Computed values

wurtzite AlN alloyed with B and Gd at 12.5% and 12.5% of the cation sites, respectively (stress-free, Al36B6Gd6N48 SQS supercell, one configuration) was studied in GGA-PBEsol (remark: not checked against measurements), where its lattice constant a equals 3.172 Å and its lattice constant c equals 5.013 Å. aqueous [Hf(SO4)(OH)2(H2O)3] (distorted octahedral, singlet, ligand bound by 1 sulfuryl O; ligand, in any protonation state: sulfate) was studied in B3LYP-D4/C-PCM with no outer waters, where its highest harmonic wavenumber equals 3857 cm-1.